Crystal & Space group & System & Functional & Result \\
\hline
rhombohedral Ni-Cu compound Ni3Cu & R-3m & (10-11) face, outermost layer Cu, subsurface Ni and, on the other side, outermost layer Ni, subsurface Ni and Ni & r2SCAN & average surface energy 2.22 J m-2; mean surface stress (f_xx + f_yy)/2 (tension positive) 1.6 N/m \\
rhombohedral zinc cobalt fluoride (ZnCoF6) & R-3 & (01-12) face, outermost layer F, subsurface 2 F & r2SCAN+U & outward displacement of the outermost F atoms relative to the slab centre 0.07 Å \\